{"formula": "pristine TiN(100)", "case": "C atom (bonded to 3 H and Al) of intact adsorbed AlMe3, adsorption density 0.86 nm⁻²", "xc": "RPBE ΔSCF on r2SCAN+rVV10 geometries", "remark": "not checked against measurements; the hole is probably overscreened in this small cell", "C 1s core-level shift with respect to C bound to 3 H and Al in gaseous TMA, after addition of the adsorbate-free surface work function [eV]": -2.48}
{"formula": "5-atom In cluster on α-SiO2(101) (cristobalite) with a surface F density of 4.9 nm⁻²", "case": "lowest-lying isomer found, unreacted with the support", "xc": "DFT (PBEsol)", "remark": "the same calculation in r2SCAN+rVV10 missed its lab check; rests on an intact structure that is metastable against reacting with the surface", "fragmentation energy, N → 3 + 2 atoms, both fragments adsorbed [eV]": 2.65}
{"formula": "TaN(10-11) surface reaction Ta(CH3)2Cl* → Ta(CH3)2* + Cl* (ε phase, N-terminated slab)", "xc": "rev-vdW-DF2", "remark": "this method missed its lab check", "Ea from the adsorbed reactant [eV]": 0.25}
{"formula": "wurtzite cadmium sulphide", "case": "W in an interstitial position, chemical potentials referenced to the elemental phases", "xc": "rev-vdW-DF2 with HSE06 band edges", "remark": "a lower state may be missing; an unsure finite-size correction; not checked against measurements", "E_form (EF at midgap) [eV]": 4.14, "favored charge state for the Fermi level at the gap center [e]": 3}
{"formula": "amorphous Al2O3 with 7.2 OH per 100 Å² of surface", "case": "bis(tert-butylimido)bis(dimethylamido)molybdenum adsorbed on a full inhibitor layer of butylphosphonic acid (bound by BuPO3H2 + OH* → PC4H10O3* + H2O; 5.4 per nm²), lateral cell area: 1.11 nm²", "xc": "optB88-vdW//r2SCAN+rVV10", "remark": "not checked against measurements; crowded by its periodic images; one patch of a glass that a learned potential made; the reference layer relaxed to a lower form; the slab has a lower form", "adsorption energy of the intact molecule, negative when bound [eV]": -1.14}
{"formula": "out-diffusion of nitrogen at the (110) face of tungsten", "case": "N areal density 1.8 nm⁻², from the energetically preferred site 2.15–4.3 Å below the surface to that in the top 2.15 Å", "xc": "rev-vdW-DF2 + harmonic transition-state theory", "log₁₀(k/s⁻¹) at 200 °C": 1.6, "log₁₀(k/s⁻¹) at 300 °C": 3.6, "log₁₀(k/s⁻¹) at 400 °C": 5.0}
{"formula": "Ni solute at the Rh Σ5(310)[001] STGB (fcc)", "case": "on Rh sites, solute coverage 4.38 atoms/nm²", "xc": "DFT-LDA", "remark": "the functionals differ on the solute's moment", "Ni dopant magnetic moment [Bohr magnetons]": 0.00}
{"formula": "Si0.5Ge0.5(100)-(2×1), with one H on each dimer atom", "case": "recoil ejection of GeH from the surface, kick along the outward normal to the group GeH as a whole, which has 1 Ge-Ge and 2 Ge-Si bonds to the surface and whose Ge lies 1.46 Å below the highest atom, 1.22 nm² cell at 0 K", "xc": "r2SCAN meta-GGA", "remark": "Bader's method divides the host's own bonds unreliably", "pre-recoil Bader charge QB of the Ge that receives the kick [e]": 0.10, "mean Bader charge on the bonded Ge neighbors before the kick [e]": -0.13, "mean Bader charge on the bonded Si neighbors before the kick [e]": 0.48}
{"formula": "near-interfacial O_i defect in an a-HfO2/a-In3GaZn2O8 stack", "case": "1.8 Å into the amorphous In3GaZn2O8 from interface 1, bonded to 1 Hf + 1 In + 1 O at charge +2, bonded to 2 Hf + 1 Zn at charge -2", "xc": "HISS", "remark": "one site in one model; a metastable level in HSE06; its depth differs with its charge; the same calculation in HSE06 missed its lab check", "defect level (-1/-2) above EV of a-In3GaZn2O8 [eV]": 1.77}
{"formula": "a-InGaZnO4 model prepared by cooling at 270 K/ps", "case": "In atom (bonded to 5 O; to 6 O without the defect; 3.68 Å from the defect) at interstitial H (charge +1; as a hydroxyl; nearest metals Ga at 2.5 Å, In at 2.7 Å, Zn at 3.0 Å, In at 3.2 Å and Ga at 3.6 Å)", "xc": "r2SCAN meta-GGA", "remark": "such values missed their lab check, which had only other elements; a learned potential made the glass; the sign means little, as η is near 1", "¹¹⁵In C_Q [MHz]": 191, "η (EFG)": 0.92}
{"formula": "clean Mo(110)", "case": "reaction HfCl4 → HfCl3* + Cl* at a full inhibitor layer of butylphosphonic acid (bound by BuPO3H2 → PC4H10O3* + ½ H2; 5.9 per nm²), less one molecule per cell,, in-plane cell area 1.54 nm², pressure of the gas 10 Pa", "xc": "transition-state theory on optB88-vdW//r2SCAN+rVV10", "remark": "not checked against measurements; a lower path may exist; an unconfirmed saddle; the reference layer relaxed to a lower form; the top may be a constrained point on the way into the layer; with estimated vibrations", "log10 of the surface reaction rate constant relative to the adsorbed state, k in s⁻¹, T = 250 °C": -6.3}
{"formula": "the reaction Ru(C2H5)Cp(CO)2* → RuCp(CO)2* + C2H5* on Ru(10-15)", "xc": "RPBE//rev-vdW-DF2", "remark": "this method puts whole depositions too far uphill", "reaction energy with each species adsorbed separately [eV]": -2.00}
{"formula": "free pair of neutral palladium and indium atoms", "case": "b = 0 trajectory on the lowest electronic state found, as a function of relative translational energy", "xc": "scalar-relativistic Hartree-Fock", "remark": "not checked against measurements", "minimum internuclear distance at a collision energy of 1000 eV [angstrom]": 0.710, "minimum internuclear distance at a collision energy of 3000 eV [angstrom]": 0.512}
{"formula": "gaseous TiF4(NH3)", "case": "name: amminetetrafluorotitanium", "xc": "binary-encounter-Bethe (BEB) theory on Hartree-Fock orbitals with an ωB97M-V threshold", "remark": "not checked against measurements; Hartree-Fock's electronic state may differ from DFT's", "maximum total electron-impact ionization cross section [Å²]": 9.02, "electron energy at the ionization cross section maximum [eV]": 116}
{"formula": "Cl-terminated Si(100)-(2×1), one Cl per dimer atom", "case": "etch step Cl2(g) → Cl (near the surface, with no covalent bond to it) + Cl (on a further Si), with none of the surface's bonds parted (the first reaction of Cl2 near the Si-Ge back bond of (*Ge)SiCl3; once the site has reacted with 2 Cl2; Ge in place of two of the site's Si neighbours), lateral cell area of 1.18 nm²", "xc": "HSE06-D3(BJ)//r2SCAN+rVV10", "remark": "r2SCAN+rVV10 missed its lab check on barriers; a higher saddle may lie on the way; another bond may react more easily; includes the strain of a crowded layer; the product is barely a minimum", "reverse barrier [eV]": 0.05}
{"formula": "CoCp(CO)2 adsorbed on Al/Co-terminated CoAl(110)", "xc": "rev-vdW-DF2", "remark": "the program warned about an electronic state", "shortest Co–Al bond length between adsorbate and surface [angstrom]": 2.45, "shortest bond from adsorbate Co to surface Co [angstrom]": 2.57, "shortest C–Co bond length between adsorbate and surface [angstrom]": 1.83, "longest Co–C bond in the adsorbed species [angstrom]": 2.17, "d_max(C-C) within the adsorbate [angstrom]": 1.43, "d(C–O) in the adsorbate [angstrom]": 1.20}
{"formula": "wurtzite AlN with Ga on 12.5% of the cation sites and La on 12.5% of the cation sites", "case": "stress-free, one quasi-random Al36Ga6La6N48 cell", "xc": "r2SCAN+rVV10", "mean qB(Al) [e]": 2.49, "mean qB(La) [e]": 1.79, "mean qB(Ga) [e]": 1.62, "mean qB(N) [e]": -2.29}
{"formula": "gas-phase dissociative ionization e⁻ + Si(vinyl)Cl → Si(vinyl)⁺ + Cl + 2 e⁻", "xc": "ωB97M-V//ωB97X-D3(BJ)", "remark": "not checked against measurements", "thermochemical threshold at 0 K [eV]": 11.18}
{"formula": "amorphous In-Zn oxide (In:Zn = 1:3)", "case": "Zn atom (bonded to 4 O; 3.85 Å from the defect) at an O vacancy holding two H (charge 0; as two H on metals; the missing O was bonded to 1 In and 3 Zn; nearest metals Zn at 1.9 Å, Zn at 2.1 Å, Zn at 2.2 Å, In at 2.3 Å and Zn at 3.0 Å)", "xc": "HSE06 on r2SCAN geometries", "remark": "such values missed their lab check; a learned potential made the glass", "⁶⁷Zn quadrupolar coupling constant C_Q [MHz]": 25.2}
{"formula": "one Hf atom on a perfect, vacancy-free 1T-TiS2 ML sheet (freestanding)", "case": "where the adatom comes to rest", "xc": "r2SCAN+rVV10", "net atomic charge of Hf from Bader analysis [e]": 1.78, "shortest Hf–S interatomic distance [angstrom]": 2.31, "shortest Hf–Ti interatomic distance [angstrom]": 3.33}
{"formula": "YAl3N4", "sg": "Cm", "case": "La on Y's site, an ordered alloy", "xc": "HSE06 hybrid DFT", "remark": "less sure for a partly filled d or f shell; the host's gap may be too narrow", "(1+/0) level relative to the valence band maximum [eV]": 0.51, "(1+/0) level's depth below the conduction band minimum [eV]": 3.23}
{"formula": "CH3CH2CH2 adsorbed on Al/Ir-terminated IrAl(110)", "xc": "r2SCAN+rVV10//rev-vdW-DF2", "remark": "the same calculation in rev-vdW-DF2 missed its lab check", "formation energy relative to CH4(g) and H2(g) [eV]": 1.67}
{"formula": "dissociation of RuO(OH)2⁻ into Ru(OH)2⁻ and O in the gas phase", "xc": "ωB97M-V//ωB97X-D3(BJ)", "remark": "not checked against measurements", "dissociation energy D_0 [eV]": 5.05}
{"formula": "free-standing brookite TiO2(010) slab with 6 cation layers", "case": "clean slab, indexed to a 9.2 × 5.4 × 5.1 Å bulk cell", "xc": "r2SCAN on r2SCAN+rVV10 geometries", "remark": "not checked against measurements; these methods wrongly put other TiO2 phases below rutile", "formation energy from the bulk rutile polymorph (P42/mnm) [meV per cation]": 230.5, "parent-crystal energy referenced to the bulk P42/mnm rutile phase [meV per cation]": -28.7}